Computed values

Formula & Symmetry & System & Theory & Remark & Result \\
\hline
adlayer of MeCp on Hf/N-terminated HfN(100) & - & 1.03 nm² cell & optB88-vdW//rev-vdW-DF2 & not checked against measurements; the program warned about an electronic state & average formation energy per adsorbate at a coverage of 2.9 nm⁻², relative to gas-phase CH₄ and H₂ 4.63 eV; average formation energy per adsorbate at a coverage of 3.9 nm⁻², relative to gas-phase CH₄ and H₂ 4.86 eV \\
gaseous NbCl4(AsH3) & - & name: (arsine)tetrachloroniobium & ωB97M-V//ωB97X-D3(BJ) & not checked against measurements & AIE 7.62 eV \\
bare W(110) slab & - & HfCl4 adsorbed on a full inhibitor layer of benzenethiol (bound by PhSH → C6H5* + S* + ½ H2; 2.0 per nm²), less one molecule per cell,, 1.48 nm² cell & transition-state theory on rev-vdW-DF2//r²SCAN+rVV10 & not checked against measurements; with estimated vibrations & E_a(molecular desorption, 250 °C) in the Arrhenius rate law 2.31 eV; base-10 logarithm of the rate constant for desorption of the intact molecule in s⁻¹ at 150 °C -9.3; base-10 logarithm of the rate constant for desorption of the intact molecule in s⁻¹ at 250 °C -4.0; base-10 logarithm of the rate constant for desorption of the intact molecule in s⁻¹ at 350 °C -0.4 \\
loss of SH from Ta(SH)₅ to give Ta(SH)₄ in the gas phase & - & - & ωB97M-V//ωB97X-D3(BJ) & not checked against measurements & 0 K bond dissociation energy 2.43 eV \\
free-standing (001) slab of tetragonal (P42/nmc) HfO₂ with 8 cation layers & - & indexed on a 3.6 × 3.6 × 5.2 Å cell, with 2 H2O taken up on each face per 25 Å² cell & one-shot HSE06 on r²SCAN+rVV10 orbitals and geometries & the same calculation in r2SCAN+rVV10 missed its lab check; it may have no barrier to the lower form; only metastable & surface energy γ (mean of both faces, relative to the crystal and free H2O at 0 K) 0.29 J/m2; adsorption energy per H₂O relative to the bare film (negative if favorable) -0.830 eV \\
gaseous BaH & - & name: barium monohydride & binary-encounter-Bethe (BEB) theory on Hartree-Fock orbitals with an ωB97M-V threshold & not checked against measurements; too low, as an outer core shell is left out & peak electron-impact TICS 9.22 Å²; electron energy at the ionization cross section maximum 26 eV \\
gas-phase dissociative ionization e⁻ + MoCpCl(CO) → MoCp(CO)⁺ + Cl + 2 e⁻ & - & - & PBE0-D3(BJ)//ωB97X-D3(BJ) & not checked against measurements & thermochemical threshold at 0 K 10.90 eV \\
wurtzite-structure AlN with 33.3% of its cation sites occupied by In & - & (0001) film at +1% biaxial strain, one quasi-random Al32In16N48 cell, single domain & DFT-PBEsol & not checked against measurements & elastic stiffness constant C11 294 GPa; elastic stiffness constant C12 113 GPa; elastic stiffness constant C13 99 GPa; elastic stiffness constant C33 293 GPa; elastic stiffness constant C44 84 GPa \\
rock-salt MgO & - & P incorporated on the Mg sublattice (PMg) & DFT (r2SCAN) & - & Bader charge of the P atom in charge state +3 3.67 e; Bader charge of the P atom in charge state +1 2.13 e \\
Si2N2O & Cmc21 & vacancy of O next to a vacancy of O, charge +1, spin 1/2, about Cs symmetry, nucleus: Si with 1 O at 1.63 Å and 3 N at 1.72 to 1.75 Å, 2.99 Å from the atom with the most spin, mean of 2 alike & r²SCAN on HSE06 geometries & this charge is never the stable one; the isotropic part lacks core polarization & isotropic hyperfine interaction with the ²⁹Si nucleus -8.07 MHz; ²⁹Si anisotropic HFCC A_aniso (A∥ = A_iso + 2A_aniso) -0.93 MHz \\
non-polar orthorhombic (Pbcn) HfO2 with Sc on 6.25% of the cation sites, compensating vacancies on 1.56% of the O sites and uncompensated vacancies on 1.56% of the O sites & - & stress-free, one quasi-random Hf30Sc2O62 cell & DFT-PBEsol & not checked against measurements & smallest pseudocubic lattice constant 4.913 Å; intermediate pseudo-cubic cell parameter 5.194 Å; long-axis lattice parameter of the pseudocubic cell 5.685 Å \\
wurtzite-structure GaN with 8.33% of its cation sites occupied by La & - & (0001) film at -1% biaxial strain, one quasi-random Ga44La4N48 cell & DFT (r2SCAN) & not checked against measurements & clamped static relative permittivity perpendicular to the c axis 10.93; static dielectric tensor component ε_33 at fixed strain 12.42 \\
step cyclo[CCHCHCHCH]_ads → CHCHCHCHC_ads on the PtSi(011) slab terminated by Si (bulk cell axes b < a < c) & - & - & harmonic transition-state theory on r²SCAN+rVV10//rev-vdW-DF2 & the same calculation in rev-vdW-DF2 missed its lab check on barriers & log10 k_fwd (s⁻¹) at 200 °C -9.0; log10 k_fwd (s⁻¹) at 300 °C -5.1; log10 k_fwd (s⁻¹) at 400 °C -2.2 \\
NaCu₄S₄ & P3̄m1 & r2SCAN structure & LAK + Boltzmann transport with a constant relaxation time & the same calculation in r2SCAN missed its lab check on Hall coefficients for a constant mean free path; so anisotropic that a polycrystal's value can lie far from the mean; numerically unsure, as it hardly conducts in one direction & ordinary low-field Hall coefficient R_H for B ∥ a at 295 K (negative for electrons) 10.9 ×10⁻¹⁰ m³/C; low-field ordinary Hall coeff. (295 K, B ∥ c, n-type negative) 10.5 ×10⁻¹⁰ m³/C; direction-averaged ordinary low-field Hall coefficient R_H at 295 K (negative for electrons) 10.8 ×10⁻¹⁰ m³/C \\
an isolated pair of neutral B and K atoms & - & lowest electronic state found, relative to the separate atoms & scalar-relativistic Hartree-Fock & not checked against measurements & pair interaction energy at an interatomic distance of 0.3 Å 1000.4 eV; pair interaction energy at an interatomic distance of 0.35 Å 696.3 eV; pair interaction energy at an interatomic distance of 0.4 Å 502.2 eV; pair interaction energy at an interatomic distance of 0.45 Å 375.2 eV; pair interaction energy at an interatomic distance of 0.5 Å 289.5 eV; pair interaction energy at an interatomic distance of 0.6 Å 184.3 eV \\
reaction HfF₄(CO)(g) + e⁻ → HfF₄⁺(g) + CO(g) + 2e⁻ & - & - & ωB97M-V//ωB97X-D3(BJ) & not checked against measurements & thermochemical threshold at 0 K 14.33 eV \\
a-Ga₂O₃ & - & O atom (bonded to 4 Ga at 2.00 to 2.05 Å), defect-free, quenched sample 4 & r²SCAN with semicore states & such values missed their lab check; a learned potential made the glass & C_Q(¹⁷O) -1.13 MHz \\
the gas-phase reaction SiCl3(NEt2) → SiHCl3 + EtN=CHMe & - & - & transition-state theory on CCSD(T)//PBE0-D3(BJ) & not checked against measurements & log10 of the high-pressure-limit rate constant in s⁻¹ at 200 °C -19.4; log10 of the high-pressure-limit rate constant in s⁻¹ at 300 °C -13.7; log10 of the high-pressure-limit rate constant in s⁻¹ at 400 °C -9.7 \\
Si₃₆F₈O₆₈ model of FSG (SiOF) containing 7 atom % F & - & one HF molecule, at one cell's bottleneck, in a ring of 6 Si and 6 O atoms, centred 2.26 Å from the nearest atom of the undisturbed glass, closest contact H to O 1.56 Å & r²SCAN+rVV10 & not checked against measurements; the glass is a bond-switching model & permeation barrier (highest point on the lowest-barrier path through the glass, relative to the free gas) 0.03 eV; activation energy for diffusion, from the most stable site to the top of the easiest path through the glass 0.56 eV; zero-point energy correction to the permeation barrier 0.09 eV \\
atomic O on the (110) surface of GaAs whose topmost Ga and As atoms each carry one OH and one H, respectively & - & coverage 0.74 per nm² & r²SCAN+rVV10 & the surface is metastable, as it has a lower form; at best metastable, as a reacted form is lower in r2SCAN+rVV10; a bond of the surface opens & net Bader charge of the adsorbate -1.21 e; change in vacuum level on adsorption 0.08 eV; absolute value of the Hirshfeld magnetic moment on the adsorbate 0.00 μ_B \\
unsupported 5-cation-layer Hf₀.₅Zr₀.₅O₂ (1̄11) slab cleaved from the monoclinic P21/c phase & - & Hf and Zr in alternate planes, with 1 HCl taken up on each face per 44 Å² cell & one-shot HSE06 on r²SCAN+rVV10 orbitals and geometries & not checked against measurements; sensitive to the arrangement of H; the k-mesh can miss a band edge & electron affinity measured from the bulk E_C to the mean of the two surface vacuum levels 2.65 eV \\
an isolated pair of neutral Ca and Ti atoms & - & lowest electronic state found, relative to the separate atoms & scalar-relativistic r²SCAN & not checked against measurements; r2SCAN's free Ti atom has a configuration that isn't the lowest in CCSD(T) & pair interaction energy at an interatomic distance of 0.8 Å 188.3 eV; pair interaction energy at an interatomic distance of 0.9 Å 118.9 eV; pair interaction energy at an interatomic distance of 1 Å 79.11 eV; pair interaction energy at an interatomic distance of 1.1 Å 52.06 eV; pair interaction energy at an interatomic distance of 1.2 Å 34.61 eV; pair interaction energy at an interatomic distance of 1.3 Å 22.90 eV \\
Cu_6 on TiN(111):F, with F in all sites of the next N layer & - & unreacted with the surface & RPBE & the same calculation in r2SCAN+rVV10 missed its lab check; an idealized termination & energy of the heaped or upright form less the flat-lying form 0.33 eV \\
Cl-covered Si(001)-2×1, with one C atom just under the site & - & reaction SiH4(g) + Cl* → H* + SiH3Cl(g) (exchange with a surface group; the two bonds swap partners) at a surface Si atom, 2.36 nm² cell & HSE06-D3(BJ)//r²SCAN+rVV10 & not checked against measurements & reactant adsorption energy (negative if bound) -0.19 eV; overall reaction energy, from separated reactants to separated products -0.02 eV; reaction energy from separated reactants to adsorbed products, before desorption -0.31 eV; desorption energy of the gas-phase product 0.30 eV \\
C & Fd3̄m & cleavage along the (111) plane, cut between atomic planes 1.54 Å apart & DFT (r2SCAN) & - & energy per unit area to pull the two half-crystals rigidly apart by 1.4 Å 10.407 J/m2; energy per unit area to pull the two half-crystals rigidly apart by 1.9 Å 11.069 J/m2; energy per unit area to pull the two half-crystals rigidly apart by 2.6 Å 11.347 J/m2; energy per unit area to pull the two half-crystals rigidly apart by 3.6 Å 11.427 J/m2; decohesion energy for complete rigid separation 11.427 J/m2 \\
gas-phase reaction HfCpCl3 + SiH3NHSiH3 → Hf(N(SiH3)2)CpCl2 + HCl & - & second reactant: a molecular model of an imide bridge; surface modeled: silicon nitride & PW6B95-D3(BJ)//ωB97X-D3(BJ) & not checked against measurements & activation enthalpy at 298 K relative to the separated reactants on the singlet surface 62.8 kJ mol⁻¹ \\
rock-salt GaN co-doped with 16.7 at.% Mg and 16.7 at.% Hf (cation basis) & - & stress-free, one quasi-random Ga32Mg8Hf8N48 cell & DFT (LDA) & the same calculation in HSE06 missed its lab check & calculated band gap (counting any defect levels) 1.80 eV \\
silicon dangling bond with two Si neighbors and one O neighbor, near the interface between Si(001) and HfO₂ & - & 0.6 Å into the Si from interface 2, the lower (001) face of Si against HfO2, total charge 0, reaction: Si-H + H′2 → Si-H′ + HH′ & r²SCAN + harmonic transition-state theory & one path at one site in one model; the products have a lower arrangement; only H's modes are counted; no tunnelling; the same calculation in HSE06 missed its lab check & hydrogen-to-deuterium isotope effect on the backward reaction rate at 125 °C 3.2; hydrogen-to-deuterium isotope effect on the backward reaction rate at 400 °C 2.3 \\
clean Si-Co-Si trilayer-terminated CoSi₂(111) & - & Cl atom (bonded to Si of the surface) of reacted TaCl5 (split into Cl3Ta (on Co and Si), Cl (on Si) and Cl (on Co and Si)), coverage 0.91 per nm² & r²SCAN+rVV10 & other products may be lower & adsorbate–surface Cl–Si bond length 2.08 Å; Δz above the uppermost heavy atom of the adsorbate-free surface 2.8 Å \\
Si-doped anatase TiO₂ (3 Si replacing Ti per 8 f.u.) & - & one quasi-random cell, stress-free, space group P2, the ideal anatase cell's axes a ≤ b, single domain at 0 K and fixed strain & DFT-PBEsol & the same calculation in r2SCAN+rVV10 missed its lab check & b-axis relative permittivity between −1 and +1 MV/cm 27.7; field-induced polarization along b at 1 MV/cm 2.37 μC/cm²; energy-storage density W at E = 1 MV/cm (E ∥ b) 1.18 J/cm³ \\
α-quartz SiO₂(0001) slab at a geminal hydroxyl coverage of 9.7 OH/nm² & - & etch step (*O)2SiF2 + H2O(g) + H2O(g) → (*O)SiF2(OH) + *OH + H2O(g) (H2O breaking the Si-O back bond, with a second H2O as the proton's relay), 1.44 nm² cell & HSE06-D3(BJ)//r²SCAN+rVV10 & - & calculated gap between the highest occupied and lowest unoccupied levels of the thin slab before reaction, including surface states 7.41 eV; highest occupied level of the slab relative to the vacuum level before reaction -9.11 eV; vacuum-aligned LUMO level of the starting slab -1.70 eV; calculated energy gap E_g of the thin slab with its surface states at the transition state 7.33 eV; calculated HOMO–LUMO gap of the thin slab after the step (including surface states, any gaseous product removed) 7.46 eV; vacuum-aligned highest occupied level of the product slab, free of gaseous products -9.12 eV \\
a-In₂O₃ & - & O atom (bonded to 4 In; 3.89 Å from the defect) at an O vacancy holding one H (charge +1; as H on metal; the missing O was bonded to 4 In; nearest metals In at 2.0 Å, In at 2.1 Å, In at 2.4 Å, In at 2.4 Å and In at 3.7 Å) & HSE06 on r²SCAN geometries & such values missed their lab check; a learned potential made the glass & C_Q(¹⁷O) -3.20 MHz \\